Calculated properties

crystal & space group & system & theory & remark & solute–vacancy binding enthalpy at 0 K (positive when the pair is bound) [eV] \\
\hline
AlTi$_2$N & #194 & Au diffusion by exchange with a vacancy, occupying the Al lattice site, associated with a missing Al atom & RPBE on r²SCAN geometries & not checked against measurements & 0.05 \\